Simulation summary

With MGGAC, we obtain for Co<sub>2</sub>Au<sub>3</sub>In<sub>2</sub>Bi (Pmm2) a density of states within about 0.2 eV of the Fermi energy of 0.357 states/eV per atom, a spin polarisation near the Fermi level of -14.48 % and a largest on-site spin moment of 1.724 μ_B. With HSE06, we obtain for BaZn<sub>2</sub>Si (Cmcm) a density of states within about 0.2 eV of the Fermi energy of 0.199 states/eV per atom, a modulus of rigidity (Hill average) of 30.71 GPa, an aggregate Young's modulus Y (VRH) of 75.58 GPa, an E − E(R3m) of -42.59 meV per atom, a ν<sub>H</sub> of 0.231 and an isotropic aggregate V<sub>P</sub> of 4.072 km/s. With PBEsol, we obtain for IrNiCuAl (P4mm) a density of states within about 0.2 eV of the Fermi energy of 0.687 states/eV per atom and a mean magnitude of the group velocity on the Fermi surface of 3.104 10⁵ m/s. Calculations on Ir<sub>3</sub>Co<sub>4</sub> (R3m) (uniaxial strain ε = -2% along [1-100]) with PBEsol yield a density of states within about 0.2 eV of the Fermi energy of 1.178 states/eV per atom, a spin polarisation near the Fermi level of -26.90 %, a largest on-site spin moment of 1.761 μ_B, a total energy per atom referenced to zero strain of 7.757 meV per atom and a uniaxial stress (+ tensile, − compressive) of -10.12 GPa. With PBEsol, we obtain for CoAl<sub>6</sub>Ge<sub>2</sub> (P-6) (uniaxial strain ε = -4.5% along [11-20]) a density of states within about 0.2 eV of the Fermi energy of 0.396 states/eV per atom, a total energy per atom referenced to zero strain of 6.382 meV per atom and a uniaxial stress (+ tensile, − compressive) of -2.055 GPa. With r²SCAN, we obtain for IrNi<sub>5</sub> (C2/m) (uniaxial strain ε = -0.8% along [001]) a density of states within about 0.2 eV of the Fermi energy of 1.129 states/eV per atom, a spin polarisation near the Fermi level of -66.21 % and a largest on-site spin moment of 0.865 μ_B. With r²SCAN, we obtain for Ir<sub>5</sub>Ni<sub>3</sub> (I-4m2) ((001) in-plane biaxial strain of -2.4%) a density of states within about 0.2 eV of the Fermi energy of 1.404 states/eV per atom, a total energy per atom referenced to zero strain of 22.11 meV per atom and an average in-plane stress (tensile positive) of -12.07 GPa. Calculations on NbZnGa (P6<sub>3</sub>/mmc) with LDA yield a density of states within about 0.2 eV of the Fermi energy of 0.796 states/eV per atom. Calculations on IrNi<sub>2</sub>Sn (P4/mmm) with r²SCAN yield a density of states within about 0.2 eV of the Fermi energy of 0.953 states/eV per atom and a mean magnitude of the group velocity on the Fermi surface of 2.255 10⁵ m/s. Calculations on BaLaTi2N5 (P4/mmm) (on the lattice of BaLaTi2O5) with SCAN yield a density of states within about 0.2 eV of the Fermi energy of 0.601 states/eV per atom. With MS0, we obtain for HfPtNi<sub>4</sub> (F-43m) a density of states within about 0.2 eV of the Fermi energy of 0.819 states/eV per atom. With PBEsol, we obtain for Zr<sub>3</sub>NbFe<sub>2</sub> (P4/mmm) (at the lattice parameters of Ti<sub>3</sub>NbFe<sub>2</sub>) a density of states within about 0.2 eV of the Fermi energy of 0.684 states/eV per atom, a modulus of rigidity (Hill average) of 66.94 GPa, an aggregate Young's modulus Y (VRH) of 186.7 GPa, an elastic modulus C<sub>11</sub> of 437.8 GPa, an elastic modulus C<sub>12</sub> of 229.2 GPa and an elastic modulus C<sub>13</sub> of 257.0 GPa. Calculations on Ta<sub>3</sub>Ru<sub>3</sub>Pd<sub>2</sub> (Pmmm) ((100) in-plane biaxial strain of -1.5%) with r²SCAN yield a density of states within about 0.2 eV of the Fermi energy of 0.691 states/eV per atom, a total energy per atom referenced to zero strain of 8.497 meV per atom and an average in-plane stress (tensile positive) of -6.011 GPa. Calculations on Sn<sub>3</sub>Si<sub>2</sub> (R-3m) ((0001) in-plane biaxial strain of +2%) with vdW-DF3-opt1 yield a density of states within about 0.2 eV of the Fermi energy of 0.048 states/eV per atom, a total energy per atom referenced to zero strain of 7.637 meV per atom and an average in-plane stress (tensile positive) of 2.149 GPa. With BEEF-vdW, we obtain for indium(I) selenide (C2/m) (at p = 4 GPa) a density of states within about 0.2 eV of the Fermi energy of 0.175 states/eV per atom. With OFR2, we obtain for Co<sub>5</sub>Ni<sub>4</sub> (I4/mmm) a density of states within about 0.2 eV of the Fermi energy of 1.009 states/eV per atom, a spin polarisation near the Fermi level of -69.18 % and a largest on-site spin moment of 1.739 μ_B. With LDA, we obtain for NbMo2S3Te2Se (Cm) a density of states within about 0.2 eV of the Fermi energy of 0.346 states/eV per atom. With TM, we obtain for gamma''-NbNi<sub>3</sub> (I4/mmm) a density of states within about 0.2 eV of the Fermi energy of 0.419 states/eV per atom and a mean magnitude of the group velocity on the Fermi surface of 4.000 10⁵ m/s. Calculations on Ga<sub>5</sub>N<sub>4</sub>Sb (R3m) (biaxially strained by +1% in the (0001) plane, cell otherwise fixed) with vdW-DF-cx yield a density of states within about 0.2 eV of the Fermi energy of 0.134 states/eV per atom. Calculations on Ca<sub>2</sub>Au<sub>4</sub>GaGe<sub>3</sub> (P-4m2) (uniaxial strain ε = +1% along [001]) with PBEsol yield a density of states within about 0.2 eV of the Fermi energy of 0.399 states/eV per atom, a total energy per atom referenced to zero strain of 0.555 meV per atom and a uniaxial stress (+ tensile, − compressive) of 0.858 GPa. Calculations on TaNbSi<sub>3</sub>C<sub>5</sub> (P3m1) with BEEF-vdW yield a density of states within about 0.2 eV of the Fermi energy of 0.358 states/eV per atom. With WC, we obtain for YCuO<sub>3</sub> (R-3c) a density of states within about 0.2 eV of the Fermi energy of 0.254 states/eV per atom. Calculations on MoPd<sub>4</sub>Ag (Pmmm) (biaxially strained by +2.4% in the (010) plane, cell otherwise fixed) with PBEsol yield a density of states within about 0.2 eV of the Fermi energy of 0.604 states/eV per atom, a total energy per atom referenced to zero strain of 20.97 meV per atom and an average in-plane stress (tensile positive) of 8.867 GPa. With HSE06, we obtain for lithium superoxide (Fm-3m) a density of states within about 0.2 eV of the Fermi energy of 0.555 states/eV per atom, a mean magnitude of the group velocity on the Fermi surface of 7.746 10⁵ m/s and an E − E(Pnnm) of 1495 meV per atom.